{"formula": "HfO2 (monoclinic, (001) orientation) on SiO2 (amorphous)", "case": "Si atom (bonded to 3 O at 1.60 to 1.66 Å and 1 Si at 2.38 Å; 1.4 Å from the defect's centre; 1.4 Å into the amorphous SiO2 from the interface) at an O vacancy (charge 0; 1.9 Å into the amorphous SiO2 from the interface) in a stack", "xc": "HSE06 ΔSCF", "remark": "atoms' shifts narrowly missed their lab check; one small model of the interface; the frozen core made Si's shifts 12% too large in test molecules", "core-level Si 2p binding-energy shift (relative to the same atom without the defect) [eV]": -0.53}
{"formula": "NH2NH adsorbate on Ru(10-15) with a preadsorbed chd density of 1.2 nm⁻²", "case": "1.69 nm² cell, chd: 1,3-cyclohexadiene", "xc": "rev-vdW-DF2", "remark": "this method missed its lab check on clean surfaces", "formation energy (against NH3(g) and H2(g)) [eV]": 0.11}
{"formula": "a-InZnO (In:Zn = 1:5)", "case": "Zn atom (with a share of the trapped electrons; neighbours O at 1.97, 1.98 and 2.09 Å; nearest metal Zn at 2.59 Å; 1.48 Å from the defect) at an O vacancy with one H 2.3 Å away (charge -1; as H on metal; the missing O was bonded to 1 In and 4 Zn; the metals nearest to the vacant site are Zn at 1.5 Å, Zn at 1.7 Å, Zn at 2.0 Å, Zn at 2.4 Å and In at 2.4 Å)", "xc": "HSE06 ΔSCF on r²SCAN geometries", "remark": "not checked against measurements; a learned potential made the glass; it may ionize in a larger cell; metals trap two of the electrons, and in HSE06 such forms are almost never as stable as charge +1; without the cell's charged background, about 0.2 eV higher per unit of positive charge", "core-level Zn 2p binding-energy shift (relative to its element's mean in the defect-free film) [eV]": 0.21}
{"formula": "amorphous SiO2 on amorphous InGaZnO4 (model 2)", "case": "O atom (bonded to 2 Ga at 1.83 to 1.85 Å and 1 Zn at 2.11 Å; 2.6 Å from the defect's centre; 3.2 Å into the amorphous InGaZnO4 from the interface) at an O vacancy with 2 N in place of 2 O beside it (charge +6; 4.0 Å into the amorphous InGaZnO4 from the interface) in a stack", "xc": "r²SCAN ΔSCF on HSE06 geometries", "remark": "atoms' shifts narrowly missed their lab check; one small model of the interface; includes a wider rearrangement of the stack; an unsure alignment; atoms move off their sites; the defect has rebonded away from its first site", "core-level O 1s binding-energy shift (relative to the mean line inside the amorphous InGaZnO4 without the defect) [eV]": 1.53}
{"formula": "sublimation 1/2 Li2(C11H25N2Si)2(s) → LiC11H25N2Si(g) (C11H25N2Si has SMILES CC(C)[N-][Si](C)(C)CN1CCCCC1)", "case": "molecular crystal, space group C2/c, 2 formula units per primitive cell", "xc": "rev-vdW-DF2", "remark": "this method missed its lab check on differences between like compounds; this functional's sublimation energies depend on the pseudopotentials", "static sublimation energy (no vibrations) [kJ/mol]": 169.8, "sublimation enthalpy at 298 K (estimated as the static energy minus 2RT) [kJ/mol]": 164.9}
{"formula": "AlH(CH3)2 on Al3Ta(110) with Al termination and an Br precoverage of 7.2 per nm²", "case": "1.4 nm² cell", "xc": "rev-vdW-DF2", "remark": "this method missed its lab check on clean surfaces; the surface itself rearranges; the layer rearranges into a lower form than its reference; may include a further rebuilding of the surface", "adsorption energy (negative if bound) [eV]": -1.10}
{"formula": "monoclinic zirconium(IV) oxide", "sg": "P2_1/c", "case": "Ga–C defect pair (Ga_Zr–C_O), in its lowest form at each charge", "xc": "DD-r²SCAN", "remark": "not checked against measurements", "lowest principal value of the elastic dipole (positive if it expands the crystal) (charge -3, Fermi level at the valence band top) [eV]": 0.4, "middle principal value of the elastic dipole (positive if it expands the crystal) (charge -3, Fermi level at the valence band top) [eV]": 10.1, "highest principal value of the elastic dipole (positive if it expands the crystal) (charge -3, Fermi level at the valence band top) [eV]": 23.9}
{"formula": "ordered Mg0.75Cd0.25Te", "sg": "P-43m", "case": "Mo atom occupying a Cd lattice site, an ordered alloy", "xc": "r²SCAN+rVV10 with HSE06 band edges", "remark": "such peaks were too low in GaN", "emission peak if radiative (hole capture at charge 0) [eV]": 1.73}
{"formula": "WN", "sg": "Pm-3m", "case": "Cr on W's site", "xc": "RPBE on r²SCAN geometries", "remark": "not checked against measurements", "solution energy (against bulk Cr and bulk W) [eV]": 0.45}
{"formula": "aqueous-phase reaction of F⁻ with the gallium silicate model cluster Si(OH)3–OGa(OH)2(H2O) that breaks the Si–O bond", "case": "3 further explicit waters, etchant at 1 mol/L, associative path", "xc": "ωB97M-V/SMD//B3LYP-D4", "remark": "this method missed its lab check; includes the metal's uptake of water; the metal may hold too few waters; forms with a further bridge, which can be much lower, were left out", "Gibbs energy of the reactant complex relative to the separated reactants (25 °C) [kJ/mol]": -13.2, "Gibbs energy of the first transition state relative to the separated reactants (Si-F forms, 25 °C) [kJ/mol]": 47.6, "Gibbs energy of the intermediate relative to the separated reactants (adduct, 25 °C) [kJ/mol]": -1.0}
{"formula": "a-InGaZnO (In:Ga:Zn = 2:3:1)", "case": "Ga atom (bonded to 4 O at 1.83 to 1.88 Å) (the lower in coupling of 2 such), defect-free, quenched sample 8", "xc": "LAK on r²SCAN geometries", "remark": "such values missed their lab check; a learned potential made the glass", "quadrupole coupling C_Q of ⁷¹Ga [MHz]": -7.5}
{"formula": "single H_Ti substitution 0.2 Å below the (100) surface of TiN", "case": "H sits at the side of the vacancy, whose formation is included", "xc": "rev-vdW-DF2", "height of H above the clean surface's top atoms [Å]": 0.44, "displacement of H from the lattice site [Å]": 1.34, "distance from H to the nearest N [Å]": 1.04, "Bader charge of H [e]": 0.43, "largest displacement of a host atom [Å]": 0.15}